Simulation summary

C on Si's site near the interface of SiO2 on 4H-SiC(1-100), 0.3 Å into the amorphous SiO2 from interface 1, at a site bonded to 1 C + 3 O, Fermi level at the VBM of 4H-SiC, against graphite and Si
functional: DFT-HSE06
remark: one site in one model; includes a wider rearrangement of the stack; involves a charge that breaks a bond of the interface's own; not checked against measurements
formation energy (charge -2): 10.87 eV

RhSi (rhodium silicide) (Pnma, No. 62), neutral V_Rh defect
functional: RPBE on r2SCAN geometries
remark: not checked against measurements
formation energy (against bulk Rh): 2.72 eV

near-interface H interstitial at coherently strained In0.5Ga0.5P on GaAs(001), 4.2 Å into the GaAs from interface 1, bonded to 1 As + 1 Ga at charge +1, bonded to 1 Ga at charge -1, Fermi level at the VBM of GaAs, against H2 molecules
functional: DFT-r2SCAN
remark: one site in one model; its depth differs with its charge; not checked against measurements
formation energy (charge -1): 2.18 eV

F interstitial near the amorphous Al2O3/amorphous InGaZnO4 interface, 0.2 Å into the amorphous Al2O3 from interface 1, bonded to 2 Al at charge +1, bonded to 3 Al at charge -1, Fermi level at the VBM of amorphous InGaZnO4, against F2 molecules
functional: HISS
remark: one site in one model; includes a wider rearrangement of the stack; the defect moves or rebonds away from this site; not checked against measurements
formation energy (charge +1): -3.10 eV

Si-site In near the a-SiO2/a-InGaZnO4 interface, 2.1 Å into the amorphous SiO2 from interface 2, at a site bonded to 4 O, Fermi level at the VBM of amorphous InGaZnO4, against tetragonal In and Si
functional: DFT-r2SCAN
remark: one site in one model; includes a wider rearrangement of the stack; not converged with the cell's size; not checked against measurements
formation energy (charge +1): 5.26 eV
formation energy (charge 0): 5.63 eV
formation energy (charge -1): 5.72 eV

adsorbed CH3N(CH2)CH3 on Al-terminated Ni2Al3(10-11)
functional: rev-vdW-DF2
remark: this method missed its lab check
formation energy (against CH4(g), NH3(g) and H2(g)): 1.37 eV

near-interface V_O in a Hf0.5Zr0.5O2/SiO2/Si(001) heterostructure, 2.2 Å into the amorphous SiO2 from interface 4, the lower (001) face of Si against SiO2, at a site bonded to 2 Si, Fermi level at the VBM of Si, against O2 molecules
functional: DFT-r2SCAN
remark: one site in one model; a nearby site is lower; a lower state of another sort isn't counted; not checked against measurements
formation energy (charge +2): 6.89 eV

CH2OH adsorbate on Rh(111) with a preadsorbed Me-amd density of 2.5 nm⁻², 1.57 nm² cell, Me-amd: N,N'-dimethylacetamidinate
functional: optB88-vdW//rev-vdW-DF2
remark: the same calculation in rev-vdW-DF2 missed its lab check on clean surfaces
formation energy (against CH4(g), H2O(g) and H2(g)): 0.85 eV

acac adsorbed on Al/Cu-terminated θ-CuAl2(101), acac: acetylacetonate
functional: r2SCAN+rVV10//rev-vdW-DF2
remark: the same calculation in rev-vdW-DF2 missed its lab check
formation energy (against CH4(g), H2O(g) and H2(g)): 3.88 eV

SiHI2 adsorbate on Si-terminated NiSi2(111) bearing 6.1 I atoms nm⁻², surface cell area 1.15 nm²
functional: RPBE//rev-vdW-DF2
remark: the same calculation in rev-vdW-DF2 missed its lab check on clean surfaces
formation energy (against HI(g), SiH4(g) and H2(g)): 0.13 eV
change in adsorption energy from the clean surface (positive if weaker): 1.66 eV

OH adsorbed on Si-terminated HfSi(210) (axes b < c < a)
functional: rev-vdW-DF2
remark: this method missed its lab check
formation energy (against H2O(g) and H2(g)): -1.27 eV

V_OH defect (one H inside an O vacancy) in a-In-Si-Zn-O with In:Si:Zn = 3:1:2, site-averaged, Fermi level at the conduction band minimum (n-type limit), ½O2 and ½H2 references
functional: DFT-HSE06
remark: a learned potential made the glass; not checked against measurements; some of its traps are shallow in r2SCAN, and may ionise in a larger cell; at some sites another trap is over 1 eV lower
formation energy (charge -1): 4.20 eV

interstitial Ge defect in the near-interface region of a HfO2/SiO2/Si0.75Ge0.25(001) stack with the Si0.75Ge0.25 strained to match Si, 1.4 Å into the amorphous SiO2 from interface 4, the lower (001) face of Si0.75Ge0.25 against SiO2, bonded to 3 O at charge +2, bonded to 1 H + 1 O + 2 Si at charge 0, Fermi level at the VBM of Si0.75Ge0.25, against Ge
functional: DFT-HSE06
remark: one site in one model; not checked against measurements
formation energy (charge +2): 2.46 eV

near-interface V_O in a ZrO2/SiO2/Si(001) heterostructure, 0.8 Å into the amorphous SiO2 from interface 3, the second interface of SiO2 with ZrO2, at a site bonded to 1 Si + 2 Zr, Fermi level at the VBM of Si, against O2 molecules
functional: DFT-HSE06
remark: one site in one model; a nearby site is lower; a lower state of another sort isn't counted; not checked against measurements
formation energy (charge 0): 5.97 eV

CH3CH(CH3)NCHCHNC(CH3)CH3(ads) on Ni(111)
functional: RPBE//rev-vdW-DF2
remark: the same calculation in rev-vdW-DF2 missed its lab check
formation energy (against CH4(g), NH3(g) and H2(g)): 9.70 eV

CH3CH2CH2C on the Al/Ru-terminated (110) surface of RuAl
functional: r2SCAN+rVV10//rev-vdW-DF2
remark: the same calculation in rev-vdW-DF2 missed its lab check; the slab's lower magnetic state isn't used
formation energy (against CH4(g) and H2(g)): 2.26 eV